## D024 TiPt₃(0001) surface, 4.5 Å slab
r²SCAN results
DOS within ~0.2 eV of E_F: 1.106 states/eV per atom

## HfPdSi [P21/m], (010) surface, 7.8 Å film
r²SCAN+D3(BJ) results
DOS within ~0.2 eV of E_F: 0.489 states/eV per atom

## Hf2 Rh3 Y1(101) surface [P4/mmm], 9.2 Å slab
HSE06 results
DOS within ~0.2 eV of E_F: 0.482 states/eV per atom

## Ag3 Ca2 Mg1(101̄0) surface [P3̄m1], 8.7 Å slab
BEEF-vdW results
remark: doubtful
DOS within ~0.2 eV of E_F: 0.585 states/eV per atom

## NiAs-type NiPo(101̄0) surface, 14.4 Å slab
HSE06 results
DOS within ~0.2 eV of E_F: 0.402 states/eV per atom

## As1 C1 Sb2 Zr4, film, in (112̄0) orientation,, t ≈ 7 Å, outermost Sb atoms replaced with Sn
HSE06 results
DOS within ~0.2 eV of E_F: 0.643 states/eV per atom

## Pd1 Zn5(010) surface [Cmmm], 5.8 Å slab
N12 results
remark: doubtful
DOS within ~0.2 eV of E_F: 0.409 states/eV per atom

## Rh1 Ru1 Ti1 Zn1, film, in (110) orientation,, t ≈ 8 Å, outermost Rh atoms replaced with Pd
mBEEF results
remark: doubtful
DOS within ~0.2 eV of E_F: 0.536 states/eV per atom